First-principles data

hydroxylated α-Al2O3(0001), with 15.3 bridging OH per nm², N atom (bonded to 2 C and Zr; accepting an H bond from O; one of 3 alike) of intact adsorbed Zr(NMe2)4, coverage 0.73 per nm² | r²SCAN+rVV10 | N–C bond length: 1.45 Å | N–Zr bond length: 2.11 Å | H···A contact length of the accepted hydrogen bond (D = O): 1.79 Å | height above the topmost non-hydrogen atom of the adsorbate-free surface: 2.6 Å
Si(100)-(2×1) with two H atoms per dimer, one at each end, N atom (in C12H30HfN3; bonded to 2 C and Hf; one of 3 alike) of the adsorbed product of the step Si-H* + Hf(NEt2)4 → Si-Hf(NEt2)3* + HNEt2, θ = 0.85 nm⁻² | r²SCAN+rVV10 (remark: the product may have lower forms) | N–C bond length: 1.45 Å | N–Hf bond length: 2.01 Å | height above the topmost non-hydrogen atom of the adsorbate-free surface: 3.9 Å
dried amorphous SiO2, with strained, exposed Si and 1.4 free OH per nm², N atom (bonded to 2 C and Si, and to Si of the surface) of intact adsorbed SiMe3(NMe2), coverage 0.69 per nm² | r²SCAN+rVV10 (remark: one small patch, and a learned potential made the glass; the surface is metastable, as it has a lower form) | N–C bond length: 1.50 Å | N–Si bond length: 1.87 Å | d(N–Si_surf): 1.94 Å | height above the topmost non-hydrogen atom of the adsorbate-free surface: 0.2 Å
adsorbate-free Rh (111) facet, N atom (bonded to 2 C and Si, and to Rh of the surface) of intact adsorbed SiMe3(NMe2), θ = 1.01 nm⁻² | r²SCAN+rVV10 | N–C bond length: 1.48 Å | N–Si bond length: 1.83 Å | d(N–Rh_surf): 2.25 Å | height above the topmost non-hydrogen atom of the adsorbate-free surface: 2.4 Å
adsorbate-free Ru (0001) facet, N atom (bonded to 2 C and Sn, and to Ru of the surface; one of 2 alike) of intact adsorbed Sn(NMe2)4, θ = 0.99 nm⁻² | r²SCAN+rVV10 (remark: partly dissociated, with a bond stretched by over 18%; at best metastable, as a reacted form is lower) | N–C bond length: 1.45 Å | N–Sn bond length: 2.46 Å | d(N–Ru_surf): 2.13 Å | height above the topmost non-hydrogen atom of the adsorbate-free surface: 2.2 Å
adsorbate-free Mo (110) facet, N atom (bonded to C and N, and to Mo of the surface) of intact adsorbed 1,2,4-triazole, θ = 0.89 nm⁻² | r²SCAN+rVV10 | N–C bond length: 1.38 Å | N–N bond length: 1.46 Å | d(N–Mo_surf): 2.16 Å | height above the topmost non-hydrogen atom of the adsorbate-free surface: 2.2 Å
4H-SiC (P63mc), Ti on Si's site next to interstitial N, 4H polytype, charge -1, Cs symmetry | HSE06 at r²SCAN's lattice | N–C bond length at the defect: 1.375 Å
adsorbate-free Co (0001) facet, N atom (in C6H15NSi; bonded to 2 C and Si) of reacted SiH3(NiPr2) (split into C6H15NSi (on Co) and 2 × H (on Co)), θ = 1.19 nm⁻² | r²SCAN+rVV10 (remark: other products may be lower) | N–C bond length: 1.48 Å | N–Si bond length: 1.69 Å | height above the topmost non-hydrogen atom of the adsorbate-free surface: 3.4 Å
amorphous Si3N4 with 4.3 NH2 and 4.3 NH per nm², N atom (in C6H18HfN3; bonded to 2 C and Hf, and to Si of the surface) of the adsorbed product of the step N-H* + Hf(NMe2)4 → N-Hf(NMe2)3* + HNMe2, coverage 0.86 per nm² | r²SCAN+rVV10 (remark: one small patch, and a learned potential made the glass; the surface is metastable, as it has a lower form; the product may have lower forms) | N–C bond length: 1.48 Å | N–Hf bond length: 2.22 Å | d(N–Si_surf): 2.00 Å | height above the topmost non-hydrogen atom of the adsorbate-free surface: 0.0 Å
bare, unpassivated (110) RuAl, N atom (in C8H24N4Ta; bonded to 2 C and Ta, and to Ru of the surface; one of 2 alike) of reacted Ta(NMe2)5 (split into C8H24N4Ta (on Al and Ru), C2H5N (on Al and Ru) and H (on Ru)), θ = 1.00 nm⁻² | r²SCAN+rVV10 (remark: other products may be lower) | N–C bond length: 1.46 Å | N–Ta bond length: 2.17 Å | d(N–Ru_surf): 2.20 Å | height above the topmost non-hydrogen atom of the adsorbate-free surface: 2.5 Å
adsorbate-free W (110) facet, N atom (in C8H23HfN4; bonded to 2 C and Hf) of reacted Hf(NMe2)4 (split into C8H23HfN4 (on W) and H (on W)), θ = 0.88 nm⁻² | r²SCAN+rVV10 (remark: other products may be lower) | N–C bond length: 1.45 Å | N–Hf bond length: 2.08 Å | height above the topmost non-hydrogen atom of the adsorbate-free surface: 4.7 Å
bare, unpassivated (100) TiN, N atom (in C2H6N; bonded to 2 C, and to Ti of the surface) of the adsorbed product of the step SiMe3(NMe2) → SiMe3* + NMe2*, θ = 0.86 nm⁻² | r²SCAN+rVV10 (remark: the product may have lower forms) | N–C bond length: 1.44 Å | d(N–Ti_surf): 1.97 Å | height above the topmost non-hydrogen atom of the adsorbate-free surface: 2.1 Å
Ge(100)-(2×1) with two H atoms per dimer, one at each end, N atom (in C2H6N; bonded to 2 C, and to Ge of the surface) of the adsorbed product of the step Ge-H* + SiMe3(NMe2) → Ge-NMe2* + SiHMe3, θ = 0.78 nm⁻² | r²SCAN+rVV10 (remark: the product may have lower forms) | N–C bond length: 1.45 Å | d(N–Ge_surf): 1.86 Å | height above the topmost non-hydrogen atom of the adsorbate-free surface: 1.8 Å
adsorbate-free Ir (111) facet, N atom (in C6H18N3Si; bonded to 2 C and Si, and to Ir of the surface; one of 2 alike) of reacted SiH(NMe2)3 (split into C6H18N3Si (on Ir) and H (on Ir)), θ = 0.98 nm⁻² | r²SCAN+rVV10 (remark: other products may be lower) | N–C bond length: 1.48 Å | N–Si bond length: 1.84 Å | d(N–Ir_surf): 2.19 Å | height above the topmost non-hydrogen atom of the adsorbate-free surface: 2.3 Å
bare NiSi(010), in the setting Pnma, whose b is the shortest axis, N atom (bonded to C and N, and to Si of the surface) of intact adsorbed benzotriazole, coverage 0.89 per nm² | r²SCAN+rVV10 (remark: the thin slab distorts; the surface is metastable, as it has a lower form) | N–C bond length: 1.40 Å | N–N bond length: 1.42 Å | d(N–Si_surf): 1.80 Å | height above the topmost non-hydrogen atom of the adsorbate-free surface: 1.6 Å
bare Al(111), N atom (in C2H6N; bonded to 2 C, and to 2 Al of the surface) of the adsorbed product of the step SiMe3* → SiMe2* + Me* (earlier: SiMe3(NMe2) dissociates at its bond to NMe2), coverage 0.91 per nm² | r²SCAN+rVV10 (remark: the product may have lower forms) | N–C bond length: 1.48 Å | d(N–Al_surf): 2.00 Å | height above the topmost non-hydrogen atom of the adsorbate-free surface: 2.3 Å
(-111)-oriented monoclinic HfO2 after surface hydroxylation (2.3 × 10¹⁴ terminal and 2.3 × 10¹⁴ bridging OH groups/cm²), N atom (in C9H17HfN2O3; bonded to 2 C and Hf, and to Hf of the surface; one of 2 alike) of the adsorbed product of the step O-Hf(C5H5)(NMe2)2* + O3 → O-Hf(C5H5)(NMe2)(NMeCH2-OOOH)* (earlier: HfCp(NMe2)3 binds at O-H and loses NMe2 as HNMe2), θ = 0.76 nm⁻² | r²SCAN+rVV10 (remark: the product may have lower forms) | N–C bond length: 1.47 Å | N–Hf bond length: 2.20 Å | d(N–Hf_surf): 2.38 Å | height above the topmost non-hydrogen atom of the adsorbate-free surface: 0.6 Å
Si-terminated bare CoSi2(111) surface (outermost trilayer Si-Co-Si), N atom (in C6H18N3Si; bonded to 2 C and Si) of reacted SiH(NMe2)3 (split into C6H18N3Si (on Co and Si) and H (on Co)), θ = 0.91 nm⁻² | r²SCAN+rVV10 (remark: other products may be lower) | N–C bond length: 1.45 Å | N–Si bond length: 1.73 Å | height above the topmost non-hydrogen atom of the adsorbate-free surface: 3.1 Å
gaseous tris(dimethylamino)phosphine (P(NMe2)3), N atom (bonded to 2 C and P; one of 3 alike), isolated molecule | r²SCAN+rVV10 | N–C bond length: 1.45 Å | N–P bond length: 1.70 Å
bare rutile TiO2(110), N atom (in C2H6N; bonded to 2 C, and to Ti of the surface) of the adsorbed product of the step SiMe3(NMe2) → SiMe3* + NMe2*, coverage 0.87 per nm² | r²SCAN+rVV10 (remark: the product may have lower forms) | N–C bond length: 1.45 Å | d(N–Ti_surf): 1.89 Å | height above the topmost non-hydrogen atom of the adsorbate-free surface: 1.0 Å
amorphous InGaZnO4 with 6.9 OH groups/nm², N atom (in C6H18N3Ti; bonded to 2 C and Ti; one of 2 alike) of the adsorbed product of the step O-H* + Ti(NMe2)4 → O-Ti(NMe2)3* + HNMe2, θ = 0.86 nm⁻² | r²SCAN+rVV10 (remark: one small patch, and a learned potential made the glass; the surface is metastable, as it has a lower form; the product may have lower forms) | N–C bond length: 1.45 Å | N–Ti bond length: 1.95 Å | height above the topmost non-hydrogen atom of the adsorbate-free surface: 2.1 Å
bare, unpassivated (110) GaAs, N atom (in C2H6N; bonded to 2 C, and to Ga of the surface) of the adsorbed product of the step Hf(NMe2)4 → Hf(NMe2)3* + NMe2*, θ = 0.74 nm⁻² | r²SCAN+rVV10 (remark: the product may have lower forms) | N–C bond length: 1.44 Å | d(N–Ga_surf): 1.87 Å | height above the topmost non-hydrogen atom of the adsorbate-free surface: 1.4 Å
gaseous tris(dimethylamido)antimony (Sb(NMe2)3), N atom (bonded to 2 C and Sb; one of 3 alike), isolated gas-phase molecule | r²SCAN+rVV10 | N–C bond length: 1.45 Å | N–Sb bond length: 2.03 Å
bare, unpassivated (10-10) AlN, N atom (bonded to 2 C and Si, and to Al of the surface; one of 2 alike) of intact adsorbed SiMe2(NMe2)2, θ = 1.08 nm⁻² | r²SCAN+rVV10 (remark: at best metastable, as a reacted form is lower) | N–C bond length: 1.50 Å | N–Si bond length: 1.82 Å | d(N–Al_surf): 2.12 Å | height above the topmost non-hydrogen atom of the adsorbate-free surface: 2.1 Å